DFT results

When the yttrium bismuth oxide YBiO4 in C2/c is calculated with r2SCAN+SOC, the hole-band spin splitting is 0.00 meV, the valence-band linear Rashba/Dresselhaus spin-splitting coefficient is 0.00 eV Å, the spin splitting ΔCB is 0.00 meV and the conduction-band spin-splitting coefficient α is 0.00 eV Å.